Simulation summary

According to r2SCAN+rVV10, a surface W atom (bonded to 10 W, and to C and W of the adsorbate; level with the adsorbate-free surface's top heavy atom) beside the adsorbed product of the step W(CO)5* → W(CO)4* + CO* (earlier: W(CO)6 dissociates at its bond to CO) on clean (110) surface of tungsten (coverage 0.88 per nm²) (remark: the product may have lower forms) has a length of the shortest tungsten–tungsten bond of 2.64 Å, a longest W–W bond of 3.45 Å, a r(W_surf–C_ads) of 2.16 Å and a surface–adsorbate W–W bond distance of 2.69 Å.